Q: What does BLYP give for a (110) slab of Cs2KIrF6 (Fm-3m) (6.4 Å film)?
A: The electron affinity is 1.32 eV.

Q: What does TM give for a (100) slab of ordered Ga0.6Al0.4As (I-4m2) (8.0 Å film)?
A: The electron affinity is 4.09 eV.

Q: What does r2SCAN give for a (100) slab of RbCl2 (I4/mmm) (6.7 Å film)?
A: The electron affinity is 4.03 eV.

Task: estimate the HSE06 result for a (110) slab of xenotime-type dysprosium orthoarsenate (5.0 Å film) (remark: doubtful).
Answer: electron affinity 3.49 eV

Q: What does LDA give for a neutral S vacancy (next to 1 Bi and 2 Sb) in a sheet of Bi2Sb2S3Te3 (20-atom cell)?
A: The electron affinity is 4.73 eV.

Q: What does PBEsol give for a (001) slab of alpha-digallium tetrabromide (10.0 Å film)?
A: The electron affinity is 3.74 eV.

Q: What does vdW-DF give for the (100) surface of RbNa2Bi (Pmmn) (10.9 Å film)?
A: The electron affinity is 2.38 eV.

Task: estimate the r2SCAN+D3(BJ)-ATM result for a sheet of Mg2SeI2.
Answer: electron affinity 3.20 eV

Q: What does HISS give for a (110) slab of Ag2ZnF5 (Cmcm) (8.0 Å film)?
A: The electron affinity is 7.78 eV.

Task: estimate the r2SCAN+rVV10 result for a (001) slab of λ-manganese(IV) oxide (4.0 Å film) (remark: not the ground state).
Answer: electron affinity 5.46 eV
When MnO2 (β, P42/mnm) is measured, the electron affinity is 5.29 eV (pyrolytic, high vacuum after heat treatment).

Q: What does r2SCAN give for a (110) slab of TlPS3 (Immm) (20.5 Å film)?
A: The electron affinity is 3.83 eV.

Task: estimate the rVV10 result for a sheet of PH4I (P4/nmm) (2 layers).
Answer: electron affinity 3.59 eV

Q: What does rSCAN give for the (100) surface of Cs2PdH4 (P42/mnm) (15.3 Å film)?
A: The electron affinity is 1.26 eV.

Q: What does rVV10 give for the (110) surface of ScNbCo2Sb2 (Pmn21) (11.3 Å film)?
A: The electron affinity is 4.05 eV.

Q: What does HISS give for a (010) slab of RbLiCdS2 (C2/m) (6.3 Å film)?
A: The electron affinity is 2.73 eV.

Task: estimate the MS-B86bl result for a free-standing 2D crystal of PdGeSe4 (P2/m) (2 layers).
Answer: electron affinity 5.20 eV